Calculated properties

| crystal | symmetry | system | theory | remark | result |
|---|---|---|---|---|---|
| wurtzite GaN | P63mc | interstitial Mo, charge +4, atom: Ga with 4 N at 1.84 to 2.13 Å, 1 Mo at 2.44 Å and 3 Ga at 2.59 to 2.69 Å, 2.4 Å from the defect | PBEsol ΔSCF on r²SCAN geometries | such values missed their lab check, which had only other elements | Ga 2p core-level binding energy shift from the defect-free crystal 1.98 eV |
| a-SiO2-coated a-InGaZnO4 | - | Ga atom (bonded to 3 O at 1.80 to 1.83 Å and 1 F at 1.91 Å; bonded to the added F; 5.8 Å into the amorphous InGaZnO4 from the interface) at an O vacancy with added F (charge +1; 6.4 Å into the amorphous InGaZnO4 from the interface) in a stack | r²SCAN ΔSCF on HSE06 geometries | atoms' shifts narrowly missed their lab check; one small model of the interface | ΔBE (Ga 2p, same atom, with defect minus without) 0.88 eV |
| amorphous Ga-Zn-O with Ga:Zn = 5:1 | - | Ga atom (with a share of the trapped electrons; neighbours O at 1.90, 1.91, 2.13 and 2.14 Å; nearest metal Ga at 2.38 Å; 4.44 Å from the defect) at interstitial H (charge -1; as a hydroxyl; nearest metals Ga at 2.3 Å, Ga at 2.4 Å, Ga at 2.6 Å, Ga at 2.7 Å and Zn at 3.1 Å) | HSE06 ΔSCF on r²SCAN geometries | not checked against measurements; a learned potential made the glass; metals trap two of the electrons; without the cell's charged background, about 0.2 eV higher per unit of positive charge | XPS chemical shift ΔEb of the Ga 2p level relative to its mean in the defect-free film -0.42 eV |
| amorphous multicomponent oxide with In, Ga and Zn cations in a mole ratio of 2:1:3 | - | Ga atom (neighbours O at 1.85, 1.86 and 1.90 Å; H at 1.57 Å; nearest metal Zn at 3.03 Å; 1.57 Å from the defect) at an O vacancy holding one H (charge +1; as H on metal; the missing O was bonded to 1 Ga and 2 Zn; nearest metals Ga at 1.8 Å, Zn at 1.9 Å, Zn at 2.1 Å, Zn at 2.9 Å and Ga at 3.3 Å) | LAK ΔSCF on r²SCAN geometries | not checked against measurements; a learned potential made the glass; without the cell's charged background, about 0.2 eV higher per unit of positive charge | XPS chemical shift ΔEb of the Ga 2p level relative to its mean in the defect-free film 0.27 eV |
| amorphous In-Ga-O with In:Ga = 3:1 | - | nearest metal to an H on metal at an O vacancy holding one H (charge +1) | HSE06 ΔSCF on r²SCAN geometries | not checked against measurements; a learned potential made the glass; without the cell's charged background, about 0.2 eV higher per unit of positive charge; some sites aren't minima in HSE06; some sites include a lasting rearrangement of the glass | Ga 2p core-level shift (CLS) averaged over 10 Ga sites and referenced to the mean Ga binding energy in the defect-free film 0.18 eV; lowest Ga 2p chemical shift from the mean gallium binding energy in the defect-free film (10 sites where the atom is gallium) -0.14 eV; Ga 2p core-level binding energy shift relative to the Ga average in the defect-free film (maximum over 10 sites where the atom is Ga) 0.48 eV; ΔBE(Ga 2p) vs. the defect-free film's Ga mean, avg. of the 7 sites bonded to 3 O + 1 H 0.18 eV; ΔBE(Ga 2p) vs. the defect-free film's Ga mean, avg. of the 3 sites bonded to 4 O + 1 H 0.17 eV |
| a-Ga2O3 | - | Ga atom (with a share of the trapped electrons; neighbours O at 1.87, 1.94 and 1.98 Å; nearest metal Ga at 2.43 Å; 1.41 Å from the defect) at an O vacancy (charge 0; the missing O was bonded to 3 Ga; nearest metals Ga at 1.4 Å, Ga at 1.6 Å, Ga at 2.3 Å, Ga at 3.1 Å and Ga at 3.6 Å) | r²SCAN ΔSCF | not checked against measurements; a learned potential made the glass | XPS chemical shift ΔEb of the Ga 2p level relative to its mean in the defect-free film -0.02 eV |
| amorphous In-Ga-O with In:Ga = 1:2 | - | Ga atom (neighbours O at 1.86, 1.87, 1.88, 1.95 and 2.06 Å; nearest metal Ga at 3.02 Å), defect-free, melt-quenched sample 8 | r²SCAN ΔSCF | not checked against measurements; a learned potential made the glass | XPS chemical shift ΔEb of the Ga 2p level relative to its mean in the defect-free film -0.27 eV |
| AlN | - | nearest-neighbor Ga(Al)–Mg(Al) pair, charge -1, atom: Ga with 4 N at 1.91 to 1.96 Å, part of the defect | HSE06 ΔSCF on r²SCAN geometries | such values missed their lab check, which had only other elements | Ga 2p XPS chemical shift vs. Ga on the Al site (q = 0) -0.59 eV |
| amorphous multicomponent oxide with In, Ga and Zn cations in a mole ratio of 5:1:6 | - | Ga atom (neighbours O at 1.83, 1.86 and 1.88 Å; H at 1.57 Å; nearest metal In at 3.05 Å; 1.57 Å from the defect) at an O vacancy with one H 3.2 Å away (charge -1; as H on metal; the missing O was bonded to 1 In, 1 Ga and 1 Zn; the metals nearest to the vacant site are In at 1.7 Å, In at 2.0 Å, In at 2.3 Å, Zn at 2.3 Å and Zn at 3.7 Å) | LAK ΔSCF on r²SCAN geometries | not checked against measurements; a learned potential made the glass; the structure isn't a minimum in HSE06; metals trap two of the electrons, and in HSE06 such forms are almost never as stable as charge +1; without the cell's charged background, about 0.2 eV higher per unit of positive charge | XPS chemical shift ΔEb of the Ga 2p level relative to its mean in the defect-free film -0.03 eV |
| amorphous InGaZnO4 quenched at 3 K/ps | - | Ga atom (with a share of the trapped electrons; neighbours O at 1.89, 1.89 and 1.99 Å; nearest metal Zn at 2.50 Å; 1.43 Å from the defect) at an O vacancy with one H 2.4 Å away (charge -1; as H on metal; the missing O was bonded to 2 Ga and 1 Zn; the metals nearest to the vacant site are Zn at 1.4 Å, Ga at 1.4 Å, Ga at 2.0 Å, Zn at 3.4 Å and Zn at 3.7 Å) | HSE06 ΔSCF on r²SCAN geometries | not checked against measurements; a learned potential made the glass; it may ionize in a larger cell; metals trap two of the electrons, and in HSE06 such forms are almost never as stable as charge +1; without the cell's charged background, about 0.2 eV higher per unit of positive charge | XPS chemical shift ΔEb of the Ga 2p level relative to its mean in the defect-free film -0.89 eV |
| GaP | - | nearest-neighbor Te(P)–V(P) pair, charge +2, atom: Ga with 2 P at 2.41 Å, 1 Ga at 2.80 Å and 1 Te at 2.82 Å, 1.8 Å from the defect | r²SCAN ΔSCF | such values missed their lab check, which had only other elements; one k-point can split like atoms by about 0.3 eV | Ga 2p core-level binding energy shift from the defect-free crystal 0.51 eV; initial-state term of ΔEB(Ga 2p) (defective minus perfect crystal) 0.61 eV; ΔEB(Ga 2p) due to final-state effects (vs. the pristine host) -0.10 eV |
| amorphous Ga-Zn oxide (Ga:Zn = 2:1) | - | Ga atom (with a share of the trapped electrons; neighbours O at 1.89, 1.91 and 1.94 Å; nearest metal Ga at 2.72 Å; 1.71 Å from the defect) at an O vacancy (charge 0; the missing O was bonded to 2 Ga and 1 Zn; nearest metals Ga at 1.5 Å, Ga at 1.7 Å, Zn at 2.6 Å, Zn at 3.2 Å and Ga at 3.6 Å) | HSE06 ΔSCF on r²SCAN geometries | not checked against measurements; a learned potential made the glass | XPS chemical shift ΔEb of the Ga 2p level relative to its mean in the defect-free film -0.04 eV |